DFT results

r2SCAN+rVV10 predicts that a full inhibitor layer of aniline (bound by aniline → aniline*) on amorphous Al2O3 bearing 7.2 fluorine atoms per square nanometer (0.9 molecules per nm² in a 1.11 nm² surface cell) (remark: one more molecule would fit; one patch of a glass that a learned potential made; the slab has a lower form) has an average length of the N–Al bonds anchoring the molecules to the surface of 2.03 Å, a mean net Bader charge of the largest adsorbed fragment per molecule of 0.07 e and an inhibitor-induced change in the dipole moment of the cell, relative to the uninhibited surface, positive if its positive end points away from the surface of 0.44 e Å.